First-principles data

We ran DFT-r2SCAN on tetragonal Cs3 O8 Ta1 [I-42m] ((110)-plane biaxial strain: -1.5%) (remark: doubtful) and found that its hole mass (harmonic mean over directions) is 4.728 m_e.
We ran DFT-PBE on tetragonal Ca1 O9 Sr2 Zr3 [P4/mmm] (at p = 4.5 GPa) (remark: doubtful) and found that its hole mass (harmonic mean over directions) is 1.247 m_e.
We ran DFT-PBEsol on monoclinic Ga1 In2 N4 Sc1 [Cm] ((001)-plane biaxial strain: -1.5%) (remark: doubtful) and found that its hole mass (harmonic mean over directions) is 1.118 m_e.
When orthorhombic Hf2 K1 O6 Sc1 [Amm2] is calculated with DFT-r2SCAN, the hole mass (harmonic mean over directions) is 1.782 m_e.